## ordered Mg0.5Zn0.5O [No. 65], neutral missing Zn atom (v_Zn) (site 2 of 2), 24-atom cell, from the pure elements
r2SCAN meta-GGA results
defect formation energy: 4.69 eV